Calculated properties

With RPBE//rev-vdW-DF2, we obtain for the bond-breaking step N2H4* → NH2NH* + hydrogen adatom on molybdenum (110) with a preadsorbed CH2CHCH2 density of 2.7 nm⁻² (slab cell with a surface area of 1.12 nm²) (remark: not checked against measurements) a reaction energy at infinite separation of the adsorbed species of -1.28 eV.
Calculations on Ge on Al's site in alpha-Al2O3 (R-3c) (charge -1, atom: O with 3 Al at 1.79 to 1.90 Å and 1 Ge at 2.08 Å, 2.1 Å from the defect) with r²SCAN ΔSCF (remark: such values missed their lab check) yield a binding-energy shift of the O 1s photoemission peak from its position in the defect-free material of -1.34 eV, an initial-state O 1s binding-energy shift with respect to the pristine crystal of -0.95 eV and a ΔEB(O 1s) due to final-state effects (vs. the pristine host) of -0.39 eV.
Calculations on solid Pd(C8H5F3NO)2 (C8H5F3NO has SMILES [O-]C(=Cc1ccccn1)C(F)(F)F) (crystalline molecular solid, P-1 symmetry, primitive-cell Z = 2) with r²SCAN+rVV10//rev-vdW-DF2 (remark: the same calculation in rev-vdW-DF2 missed its lab check on differences between like compounds) yield an E_sub (no ZPE or thermal corrections) of 166.9 kJ/mol and an approximate solid-to-gas enthalpy change at 298 K (static energy change − 2RT) of 161.9 kJ/mol.
Calculations on the reaction O-Hf(NEtMe)3* + Me2NNH2 → O-Hf(NEtMe)2(NHNMe2)* + HNEtMe (co-reactant's ligand exchange; following O-H* + Hf(NEtMe)4 → O-Hf(NEtMe)3* + HNEtMe; the grafted Hf is bonded to one O and one OH of the surface) on α-cristobalite SiO2(101) with 4.9 single Si-OH groups per nm² (in-plane supercell area 1.63 nm²) with rev-vdW-DF2//r²SCAN+rVV10 (remark: r2SCAN+rVV10 missed its lab check on barriers; a higher saddle may lie on the way; a lower path may exist) yield an activation energy from the adsorbed state of 1.35 eV, a TS energy vs. separated reactants of 0.36 eV and a backward barrier from the adsorbed products of 0.53 eV.
Calculations on Al substituting for Ge (Al_Ge) in rutile germanium dioxide (P42/mnm) (charge 0, spin 1/2, about Cs symmetry, nucleus: O with 2 Ge at 1.85 to 1.87 Å and 1 Al at 1.91 Å, 2.66 Å from the atom with the most spin, mean of 2 alike) with r²SCAN on HSE06 geometries yield an electric quadrupole interaction constant eQV_zz/h of O-17 of 6.09 MHz and a site spin magnetisation (Voronoi-cell integration) of 0.048 electrons.
Calculations on the reaction TiNBr* → TiN* + Br* on N/Ti-terminated TiN(100) with rev-vdW-DF2 (remark: this method puts whole depositions too far uphill) yield a reaction energy at infinite separation of the adsorbed species of 1.02 eV.
Calculations on a N vacancy defect neighboring H in an interstitial position (v_N–H_i) in beta-silicon nitride (charge +1, spin 1/2, on the N site with 3 Si at a mean 1.73 Å, about Cs symmetry, nucleus: N with 3 Si at 1.71 to 1.75 Å, 1.71 Å from the atom with the most spin, mean of 2 alike) with DD-PBE0 on HSE06 geometries (remark: this charge is never the stable one) yield a ¹⁴N isotropic hyperfine coupling constant of 11.4 MHz, a dipolar hyperfine coupling T of ¹⁴N (A∥ = A_iso + 2T) of 2.07 MHz, a ¹⁴N nuclear quadrupole coupling constant of -2.29 MHz and a site spin magnetisation (Voronoi-cell integration) of 0.041 electrons.
Calculations on CF3COOH adsorbed on the hydroxylated monoclinic ZrO2 (-111) surface (4.5 bridging OH/nm²) (coverage 0.75 per nm², reacted: split into C2O2F3 (on Zr) and H (on O), 1 O-H bond opened) with rev-vdW-DF2//r²SCAN+rVV10 (remark: not checked against measurements; other products may be lower) yield a reactive adsorption energy from the gas (negative if exothermic) of -1.84 eV.